{"compound": "Li3In", "space_group": "Pm-3m", "method": "DFT (PBE)", "density of states within about 0.2 eV of the Fermi level [states/eV per atom]": 0.439, "mean Fermi velocity [10⁵ m/s]": 8.147}
{"compound": "damiaoite (PtIn2)", "method": "DFT (PBEsol)", "density of states within about 0.2 eV of the Fermi level [states/eV per atom]": 0.385, "mean Fermi velocity [10⁵ m/s]": 11.24}
{"compound": "CuTaCo2", "space_group": "P4/mmm", "method": "DFT (PBE)", "density of states within about 0.2 eV of the Fermi level [states/eV per atom]": 0.602, "mean Fermi velocity [10⁵ m/s]": 1.971, "spin polarisation near the Fermi level [%]": -19.97, "largest spin moment on one atom [μB]": 0.169, "Drude plasma energy (mean over directions) [eV]": 2.882, "Drude plasma energy (in the basal plane) [eV]": 3.071}
{"compound": "TiMoS3Se", "space_group": "P3m1", "method": "PBE+D3(BJ)", "remark": "doubtful", "density of states within about 0.2 eV of the Fermi level [states/eV per atom]": 0.183}
{"compound": "Ti3Se4", "space_group": "C2/m", "system": "+1.5% shear strain between [001] and [010]", "method": "DFT (PBEsol)", "density of states within about 0.2 eV of the Fermi level [states/eV per atom]": 0.840, "largest spin moment on one atom [μB]": 0.000, "energy relative to the unstrained cell [meV/atom]": 0.662, "shear stress [GPa]": 0.759}
{"compound": "HfV2MoN4", "space_group": "P2/m", "system": "-2.4% biaxial strain in the (001) plane", "method": "DFT (PBE)", "density of states within about 0.2 eV of the Fermi level [states/eV per atom]": 0.339, "energy relative to the unstrained cell [meV/atom]": 22.06, "mean in-plane stress, positive in tension [GPa]": -15.47}
{"compound": "ordered Ga0.75Al0.25P0.5Sb0.5", "space_group": "P3m1", "method": "DFT (r2SCAN)", "density of states within about 0.2 eV of the Fermi level [states/eV per atom]": 0.025}
{"compound": "gamma′-TaCo3", "system": "+3% biaxial strain in the (111) plane", "method": "r²SCAN+rVV10", "density of states within about 0.2 eV of the Fermi level [states/eV per atom]": 0.758, "mean Fermi velocity [10⁵ m/s]": 2.806}
{"compound": "AgAu2", "space_group": "Cmcm", "system": "on the lattice of PdAu2", "method": "DFT (PBE)", "density of states within about 0.2 eV of the Fermi level [states/eV per atom]": 0.287}
{"compound": "Ta2SiSe2", "system": "atomically thin sheet", "method": "MS2", "density of states within about 0.2 eV of the Fermi level [states/eV per atom]": 0.338}
{"compound": "ZrN", "space_group": "P63/mmc", "system": "+1.6% biaxial strain in the (0001) plane, other dimensions held", "method": "DFT (PBEsol)", "density of states within about 0.2 eV of the Fermi level [states/eV per atom]": 0.263, "energy relative to the unstrained cell [meV/atom]": 11.60, "mean in-plane stress, positive in tension [GPa]": 9.857}
{"compound": "GaGe", "space_group": "F-43m", "method": "DFT (PBE)", "density of states within about 0.2 eV of the Fermi level [states/eV per atom]": 0.617, "mean Fermi velocity [10⁵ m/s]": 7.219}